DFT results

compound; symmetry; system; theory; remark; result
ordered InP0.5Sb0.5; P3m1, #156; in the In2AsSb lattice; GGA-PBE; doubtful; density of states within about 0.2 eV of the Fermi level 0.060 states/eV per atom
InLiO; P4/mmm; -1.5% biaxial strain in the (001) plane; GGA-PBEsol; -; "density of states within about 0.2 eV of the Fermi level 0.148 states/eV per atom; energy relative to the unstrained cell 3.492 meV/atom; mean in-plane stress, positive in tension -2.595 GPa"
tetragonal CrB; I4_1/amd, #141; uniaxial strain ε = -1.5% along [100]; GGA-PBEsol; doubtful; uniaxial stress, positive in tension -8.059 GPa
TiNiSi4; P4/mmm, #123; -; MACE-MPA-0 (machine-learned potential); -; "shear modulus (Hill average) 71.28 GPa; Young's modulus (Hill average) 181.9 GPa; elastic constant C11 214.3 GPa; elastic constant C12 75.09 GPa; elastic constant C13 107.1 GPa; elastic constant C33 212.2 GPa"
Hf2NbVN4; C2/m, #12; uniaxial strain ε = +0.8% along [010]; SevenNet-l3i5 (machine-learned potential); -; volume 10.9 Å³ per atom
PdNiGeSi; Pm, #6; uniaxial strain ε = +2.4% along [100]; r²SCAN; -; density of states within about 0.2 eV of the Fermi level 0.289 states/eV per atom
TeCl2; P42/mnm; -; r²SCAN+D4; -; formation energy -0.37 eV per atom
HfAl; P-6m2; -; MS2; -; "density of states within about 0.2 eV of the Fermi level 1.069 states/eV per atom; mean Fermi velocity 3.770 10⁵ m/s"
CuSnO2; -; nanosheet; LDA; -; formation energy -0.87 eV per atom
NdLaI4; -; nanosheet; GGA-PBEsol; -; "mean distance to the nearest neighbour 3.315 Å; height between the outermost atoms 3.726 Å; lattice constant a 3.869 Å; lattice constant b 7.787 Å; mean distance from the I site to its 9 nearest neighbours 3.613 Å"
Cr3Ge2; P-6m2, #187; -; r²SCAN; -; bulk modulus 192 GPa
Mo3ReS8; Pmm2, #25; -; r²SCAN+rVV10; -; formation energy -0.91 eV per atom